Crystal & Space group & System & Functional & Remark & Result \\
\hline
SrPbSn2O6 & I-42m & -1.5% biaxial strain in the (100) plane & HSE06 & - & strong optical absorption onset E$_{onset}$ at 10 μm⁻¹ 4.918 eV; optical reflectivity at a wavelength of 589 nm 12.16 %; refractive index at 589 nm 2.071; 589 nm extinction coefficient 0.000; refractive index at 193 nm 2.501; 193 nm extinction coefficient 0.785 \\
cubic perovskite barium zirconate & - & (110)-plane biaxial strain: -3%, cell clamped out of plane & r2SCAN & - & hole effective mass (harmonic mean over directions) 1.261 m0; strain energy 35.52 meV per atom; direction-averaged in-plane stress σ$_{ip}$ (positive for tension) -13.71 GPa \\
Ru2Ni & Pnma & on the lattice of Co2Ni & r2SCAN & - & near-Fermi-level density of states (DOS, window half-width ≈ 0.4 eV) 0.897 states/eV per atom \\
InSiP & R3m & - & HSE06 & - & enthalpy of formation -0.16 eV per atom \\
α-germanium selenide & - & - & r2SCAN+rVV10 & - & longest Se bond length in the first coordination shell 2.562 Å \\
trigonal C6 Cr1 Si4 W1 & #156 & +1.6% (0001) biaxial strain & SevenNet-l3i5 (machine-learned potential) & - & strain energy 6.349 meV per atom; direction-averaged in-plane stress σ$_{ip}$ (positive for tension) 5.670 GPa \\
orthorhombic Ag1 Al2 Ni1 & #44 & - & LDA & - & mean atomic volume 13.7 A^3/atom \\
Heusler HfNi$_2$Sn & - & - & rSCAN & - & near-Fermi-level density of states (DOS, window half-width ≈ 0.2 eV) 0.487 states/eV per atom; mean carrier speed at the Fermi energy 4.241 10⁵ m/s \\
monoclinic S2 Sb1 Sn1 Y4 & #10 & - & HSE06 & - & near-Fermi-level density of states (DOS, window half-width ≈ 0.2 eV) 0.272 states/eV per atom; G$_H$ 43.35 GPa; isotropic Young's modulus in the Voigt–Reuss–Hill (VRH) scheme 107.9 GPa; VRH Poisson's ratio 0.245; longitudinal wave speed c$_L$ in a polycrystal 4.875 km s⁻¹; aggregate shear-wave velocity V$_S$ 2.833 km s⁻¹ \\
rhombohedral In2 Se4 Sn1 & #166 & R$\bar{3}$m-ordered, unlike-pair fraction 40% & r2SCAN+rVV10 & - & unit-cell parameter a 4.033 Å; length of lattice vector c 38.74 Å; crystallographic density D$_x$ 6.063 g/cm³; mean nearest-neighbour (NN) spacing 2.785 Å \\
Pd3S & Cmcm & - & r2SCAN & - & near-Fermi-level density of states (DOS, window half-width ≈ 0.2 eV) 0.341 states/eV per atom \\
tetragonal Hg4 Se1 Te4 Zn1 & #119 & - & PBEsol & - & G$_H$ 15.41 GPa; isotropic Young's modulus in the Voigt–Reuss–Hill (VRH) scheme 41.53 GPa; elastic tensor component C$_{11}$ 70.76 GPa; elastic tensor component C$_{12}$ 26.08 GPa; elastic tensor component C$_{13}$ 39.21 GPa; elastic tensor component C$_{33}$ 56.60 GPa \\
triclinic C$_3$H$_3$N$_3$S$_3$ & #2 & at 2 GPa & CHGNet 0.3.0+D3(BJ) (machine-learned potential) & doubtful: it relaxed to a cell whose proportions differ from the given one's by over 8%; without LO-TO splitting & highest optical phonon frequency at Γ 2851 cm^-1 \\
rhombohedral Al4 As4 In1 Sb1 & #160 & -1% (0001) biaxial strain & HSE06 & - & calculated smallest valence-to-conduction band gap at the same k-point 1.336 eV; hole effective mass (harmonic mean over directions) 0.267 m0; strain energy 2.402 meV per atom; direction-averaged in-plane stress σ$_{ip}$ (positive for tension) -1.524 GPa \\
titanite-type CaGe$_2$O$_5$ & #15 & - & HSE06 & - & calculated smallest valence-to-conduction band gap at the same k-point 4.608 eV; 50th-percentile optical transition energy 12.07 eV \\
tetragonal Be1 N2 O1 Zn3 & #123 & - & TM & doubtful: the cell isn't fully relaxed & enthalpy of formation -0.40 eV per atom \\